Formula & Space group & Functional & Computed band gap [eV] \\
\hline
ScIn2N3 & P-3m1 & r2SCAN & 1.62 \\